DFT results

- cubic BaZrO3 in Pm-3m: GGA-PBE (remark: doubtful) directional harmonic mean hole mass ⟨1/mh*⟩⁻¹ 1.216 m₀
- HfTiO4 in P-4m2, at 6 GPa: HSE06 calculated band gap 3.9 eV; vs measured: HfTiO4 (orthorhombic, Pbcn): optical gap 3.42 eV (film, annealed, indirect allowed transition, XPS Hf:Ti 0.38:0.62, optical absorption)
- Pb2ZrTiO6 in P4/mmm, No. 123, 12 GPa: LDA mean atomic volume 12 Å^3/atom
- MgHf2O5 in Cmcm, +1% biaxial strain in the (010) plane: GGA-PBEsol (remark: doubtful) conduction-band effective mass 1.52 m₀
- In4Al2N3As3 in Pmm2, No. 25, (001) in-plane biaxial strain of -2%: GGA-PBEsol d_max from As to its first coordination shell 2.606 Å, strain perpendicular to the (001) plane 2.945 %
- SrPbSn2O6 in I4mm, No. 107: GGA-PBE calculated Eg^dir 0.913 eV
- Ti3Nb2N5 in R-3m, No. 166: PET-OMAD-S (machine-learned potential) modulus of rigidity (Hill average) 149.1 GPa, VRH-averaged elastic modulus E 380.6 GPa, elastic tensor component C11 469.2 GPa, elastic tensor component C12 157.3 GPa, elastic tensor component C13 218.2 GPa, elastic tensor component C33 424.7 GPa
- CdNb2Se6 in P42/mnm, No. 136: GGA-PBE ΔEf -0.5 eV atom⁻¹